Calculated properties

zinc-blende GaAs, N_{As}-Sn_{Ga} associate, charge -1, C3v symmetry / HSE06 at r2SCAN's lattice / N–Ga separation averaged over 3 neighbours of the defect's nitrogen atom (64-site supercell, single-k-point sampling) 1.947 Å